DFT results

Formula & Space group & System & Theory & Calculated smallest direct gap [eV] \\
\hline
WSrBa2O6 & C2/m & (010) plane strained biaxially by +2.25%, remaining dimensions unchanged & MGGAC & 3.582 \\